First-principles data

compound & symmetry & experiment & theory & remark & static permittivity \\
\hline
orthorhombic VBaO$_3$Cl & Pnma & - & r2SCAN & - & 12.7 \\
orthorhombic gallium iridium sulfide GaIrS & Pmn2$_1$ & - & r2SCAN & - & 24.0 \\
orthorhombic Cu$_2$SiS$_3$ & Cmc2$_1$ & - & r2SCAN & - & 9.6 \\
triclinic C$_2$H$_4$Cl$_2$Pt & P$\bar{1}$ & - & r²SCAN and r²SCAN+rVV10 & - & 3.8 \\
tetragonal calcium titanium oxide CaTi$_4$O$_9$ & P4/n & - & r2SCAN & - & 11.1 \\
hexagonal tungsten molybdenum sulfide WMo$_3$S$_8$ & P$\bar{6}$m2 & - & r²SCAN and r²SCAN+rVV10 & - & 11.5 \\
NiMn2(PO4)3 & C2 & - & r²SCAN+U and HSE06 & - & 8.9 \\
orthorhombic zirconium sulfide ZrS$_3$ & Cmcm & - & r²SCAN and r²SCAN+rVV10 & - & 9.9 \\
hexagonal Mo$_2$TeSe$_3$ & P$\bar{6}$m2 & - & r²SCAN and r²SCAN+rVV10 & - & 14.6 \\
orthorhombic calcium niobium oxide Ca$_2$Nb$_2$O$_7$ & Cmc2$_1$ & Ca2Nb2O7 (monoclinic, P21): static permittivity 45 (constant strain, 11 component) & r2SCAN & - & 35.6 \\
orthorhombic SnSr$_2$SeS$_3$ & Ama2 & - & r²SCAN and r²SCAN+rVV10 & - & 10.7 \\
hexagonal CoCN$_2$ & P6$_3$/mmc & - & r²SCAN and HSE06 & - & 10.6 \\
tetragonal Mg$_3$PN & P4/mbm & - & r2SCAN & - & 31.4 \\
VCrO$_4$-III & - & - & r²SCAN+U and HSE06 & - & 8.9 \\
orthorhombic ErCsSiS$_4$ & P2$_1$2$_1$2$_1$ & - & r²SCAN and r²SCAN+rVV10 & - & 9.0 \\
rhombohedral magnesium zinc tungsten oxide MgZn$_2$WO$_6$ & R3 & - & r2SCAN & - & 23.1 \\
Ni3Sb4O6F6 & I-43m & - & r²SCAN+U and HSE06 & has imaginary modes & 10.5 \\
orthorhombic potassium copper thorium sulfide KCuThS$_3$ & Cmcm & - & r2SCAN & - & 11.5 \\
BaPt4As6 & C2/c & - & r2SCAN & - & 24.8 \\
monoclinic ErTlP$_2$Se$_6$ & P2$_1$ & - & r²SCAN and r²SCAN+rVV10 & - & 12.5 \\
K3CoF6 & C2/m & - & r²SCAN+U and HSE06 & - & 7.1 \\
monoclinic lead titanium oxide PbTiO$_3$ & P2/c & PbTiO3 (perovskite, P4mm): static permittivity 200 (approximate value) & r2SCAN & - & 15.7 \\
monoclinic strontium gallium phosphide Sr$_3$Ga$_2$P$_4$ & C2/c & - & r2SCAN & - & 16.4 \\
cubic copper zirconium tungsten sulfide Cu$_6$ZrWS$_8$ & F$\bar{4}$3m & - & r2SCAN & - & 6.6 \\
monoclinic lithium niobium oxide LiNbO$_3$ & C2/c & LiNbO3 (R3c): static permittivity 28 (single crystal, 298 K, component along modulating field) & r2SCAN & - & 20.2 \\
Th3P4-type Hf$_3$N$_4$ & - & Hf3N4 (amorphous): static permittivity 30 (film, grown by atomic layer deposition) & r2SCAN & - & 41.0 \\
orthorhombic NaMg$_2$Se$_2$O$_7$H & Pnma & - & r2SCAN & - & 5.9 \\
cubic ZnIn2S4 & Fd-3m & - & r2SCAN & - & 13.0 \\
monoclinic TeSe$_2$ & P2$_1$ & - & r²SCAN and r²SCAN+rVV10 & - & 16.2 \\
sodalite-type Al$_6$Cd$_4$O$_{12}$Te & - & - & r2SCAN & - & 7.0 \\
MnRh2Se4 & Fd-3m & - & r²SCAN and HSE06 & - & 12.5 \\
HfW2O8 & P213 & - & r2SCAN & - & 10.3 \\